Computed values

Task: estimate the DFT (r2SCAN) result for single-layer CuLaP₂Se₆ with the CuInP₂S₆ structure (in a form with the mobile ion in the middle plane, moved towards the other metal, on the polar form's lattice) (remark: not checked against measurements).
Answer: energy relative to the polar form 125.20 meV per 10-atom cell

Task: estimate the DFT (r2SCAN) result for single-layer CuBiP₂Se₆ with the CuInP₂S₆ structure (paraelectric phase, fully relaxed) (remark: not checked against measurements).
Answer: energy relative to the polar form 150.92 meV per 10-atom cell

Task: estimate the DFT (LDA) result for a CuInP2S6-type monolayer of CuInP2Se6 (at +4% biaxial strain, in a form with the mobile ion in the middle plane, moved towards the other metal, on the polar form's lattice) (remark: not checked against measurements).
Answer: energy relative to the polar form 70.73 meV per 10-atom cell

Task: estimate the DFT-PBEsol result for single-layer CuGaP₂Se₆ with the CuInP₂S₆ structure (antipolar state, polarization alternating row by row of cells, polar form's lattice parameters) (remark: not checked against measurements).
Answer: energy relative to the polar form -43.9 meV per 10-atom cell

Task: estimate the r2SCAN+rVV10 result for a CuInP2S6-type monolayer of AgBiP2Se6 (in a form with no polar shift, on its own relaxed lattice) (remark: not checked against measurements).
Answer: energy relative to the polar form 0.99 meV per 10-atom cell

Task: estimate the DFT (r2SCAN) result for a CuInP2S6-type monolayer of CuYP2S6 (in a form with no polar shift, on the polar form's lattice) (remark: not checked against measurements).
Answer: energy relative to the polar form 228.29 meV per 10-atom cell